Task: estimate the DFT (r2SCAN) result for bismuth at the titanium position (site 1 of 4) in Ti7NbN8 (R-3m) (dopant: Bi, 3.57%).
Answer: electronic density of states near the Fermi level (within about 0.4 eV) 0.413 states/eV per atom

Q: What does vdW-DF-cx give for an atomically thin sheet of PbClI (P3m1) (1L nanosheet) (remark: doubtful)?
A: The EA is 3.5 eV.

Q: What does BLYP give for carbon at the boron position in Y2Ir4RhB4 (Fmmm) (dopant: C, 8.33%) (remark: doubtful: the average over energy may be far from the value at the Fermi level itself, and can even change the other way)?
A: The electronic density of states near the Fermi level (within about 0.4 eV) is 0.305 states/eV per atom.

Q: What does optPBE-vdW give for O substituting for S in Ag2In2SSe3 (C2) (1 in 4) (remark: doubtful: it includes the strain energy of another functional's geometry)?
A: The energy of substitution is -0.7 eV.

Task: estimate the hybrid DFT (HSE06) result for Fe3PtNi3 (I4mm).
Answer: calculated energy gap 0.0 eV

Task: estimate the PET-OMat-S (machine-learned potential) result for the (100) surface of WCrB (Immm) (7.6 Å film).
Answer: surface energy per unit area 3.9 J m-2

Task: estimate the hybrid DFT (HSE06) result for a neutral indium antisite on the magnesium site (next to 12 Mg) in Mg7In (C2/m) (32-atom host supercell).
Answer: electronic density of states near the Fermi level (within about 0.4 eV) 0.363 states/eV per atom

Task: estimate the mBEEF result for Ti substituting for Cr (site 2 of 2) in MgCr4S8 (R-3m) (1 in 8).
Answer: electronic density of states near the Fermi level (within about 0.4 eV) 0.350 states/eV per atom, spin polarization ratio near the Fermi energy 76.06 %, total magnetic moment per cell 18.05 μ_B and maximum atom-resolved spin moment 3.008 μ_B

Task: estimate the DFT (r2SCAN) result for FeN2(010) surface (Pnnm) (11.4 Å thick).
Answer: surface energy per unit area 1.4 J m-2

Task: estimate the DFT (r2SCAN) result for a neutral strontium vacancy defect in cubic SrNiO3 (40-atom host supercell).
Answer: mean outward relaxation of the nearest neighbours around the defect 0.140 Å and greatest distance moved by any host atom 0.140 Å

Q: What does DFT (r2SCAN) give for zinc at the gallium position (site 2 of 4) in ordered Ga0.5Al0.5As0.625Sb0.375 (P3m1) (site fraction 1/12)?
A: The energy of substitution is 0.5 eV.

Task: estimate the LAK result for MgPt5P (P4/mmm).
Answer: electronic density of states near the Fermi level (within about 0.4 eV) 0.380 states/eV per atom

Q: What does DFT (r2SCAN) give for zinc at the magnesium position (next to 2 Ag, 8 Mg and 2 Y) in Mg4YAg (Pmma) (site fraction 1/16)?
A: The electronic density of states near the Fermi level (within about 0.4 eV) is 0.447 states/eV per atom.

Task: estimate the DFT (LDA) result for Hf3Nb2C3N2(110) surface (I4/mmm) (9.0 Å thick).
Answer: electronic density of states near the Fermi level (within about 0.2 eV) 0.287 states/eV per atom

Q: What does DFT (PBEsol) give for a neutral interstitial nitrogen atom in Ca2MnPt4Ga3 (P-4m2) (30-atom cell, chemical potentials of the pure elements)?
A: The formation enthalpy is 0.4 eV.

Task: estimate the DFT (PBEsol) result for oxygen at the nitrogen position in ordered Hf0.5Ti1.5CN (R-3m) (site fraction 1/8).
Answer: electronic density of states near the Fermi level (within about 0.4 eV) 0.335 states/eV per atom

Q: What does DFT (r2SCAN) give for the (11-20) surface of SnHgS2 (R-3m) (7.3 Å film)?
A: The EA is 4.0 eV.

Q: What does optB88-vdW give for the (010) surface of ScHf5C6 (C2/m) (4.9 Å film)?
A: The electronic density of states near the Fermi level (within about 0.2 eV) is 0.539 states/eV per atom.

Q: What does SevenNet-l3i5 (machine-learned potential) give for Ru2CoNi2Al5 (P4/mmm)?
A: The C44 is 67.53 GPa, the Poisson's ratio from the Hill-averaged bulk and shear moduli is 0.341, the longitudinal sound speed in the polycrystalline material is 6.410 km s⁻¹, the aggregate shear-wave velocity VS is 3.150 km s⁻¹ and the Debye temperature ΘD from the average sound velocity is 452.1 K.

Q: What does DFT (r2SCAN) give for a neutral gold vacancy defect (14-fold site) in MgYAu4Al2 (R-3m) (32-atom cell, chemical potentials of the pure elements)?
A: The formation enthalpy is 0.8 eV.

Task: estimate the hybrid DFT (HSE06) result for ordered Ta0.5Nb0.5W2 (P-1).
Answer: electronic density of states near the Fermi level (within about 0.4 eV) 0.400 states/eV per atom and TaW2–NbW2 mixing energy (Cmcm endmembers as reference) 0.520 meV/atom

Task: estimate the DFT (PBEsol) result for BaMnFeAs2 (I-4m2) (remark: doubtful).
Answer: lowest Γ-point phonon frequency excluding acoustic modes (imaginary reported as negative) 89.68 cm^-1

Task: estimate the HISS result for a neutral aluminum vacancy defect (site 1 of 4) in Al7P2As5 (I-4m2) (70-atom host supercell).
Answer: calculated highest occupied to lowest unoccupied eigenvalue gap 1.031 eV, total magnetic moment per cell 3 μ_B and maximum atom-resolved spin moment 0.341 μ_B

Task: estimate the DFT (LDA) result for a neutral zirconium vacancy defect in ZrTiPd (P4/mmm) (54-atom host supercell).
Answer: electronic density of states near the Fermi level (within about 0.4 eV) 0.903 states/eV per atom